Simulation summary

## Co4Pt (I4/m), (110) surface, 8.0 Å film
GGA-PBEsol results
surface formation energy: 2.9 J/m^2

## Ag₂S₃ (Fdd2), (100) surface plane, slab thickness = 12.0 Å
GGA-PBEsol results
surface formation energy: 0.5 J/m^2

## Ca₂In₂Bi₃ (C2/m), (100) surface plane, slab thickness = 8.1 Å
r²SCAN+D3(BJ)+SOC results
remark: doubtful: it includes the strain energy of another functional's geometry
surface formation energy: 0.6 J/m^2

## RuPSe (P2₁/c), (010) surface plane, slab thickness = 11.8 Å
HSE results
remark: doubtful: it includes the strain energy of another functional's geometry
surface formation energy: 1.3 J/m^2

## BaRh₂Zn (R-3m), (11-20) surface plane, slab thickness = 8.8 Å
HSEsol results
remark: doubtful: it includes the strain energy of another functional's geometry
surface formation energy: 1.2 J/m^2

## MgTiCuIn (P4mm), (110) surface plane, slab thickness = 8.5 Å
PET-OMat-S (machine-learned potential) results
surface formation energy: 1.0 J/m^2

## AgCu (P4/nmm), (001) surface, 14.0 Å film
PET-OMAD-S (machine-learned potential) results
surface formation energy: 1.2 J/m^2

## Co5Pd (P-3m1), (10-10) surface, 8.8 Å film
GGA-PBEsol results
surface formation energy: 2.5 J/m^2

## Sr2MgIn2 (P4/mbm), (100) surface, 11.9 Å film
HISS results
remark: doubtful: it includes the strain energy of another functional's geometry
surface formation energy: 0.6 J/m^2

## SrTaF₇ (P2₁/m), (010) surface plane, slab thickness = 10.8 Å
r²SCAN results
surface formation energy: 0.3 J/m^2

## SrAuP (P-6m2), (11-20) surface, 6.4 Å film
r²SCAN results
surface formation energy: 0.9 J/m^2

## CuIn₅ (I4/mcm), (100) surface plane, slab thickness = 10.4 Å
r²SCAN+SOC results
remark: doubtful: it includes the strain energy of another functional's geometry
surface formation energy: 0.5 J/m^2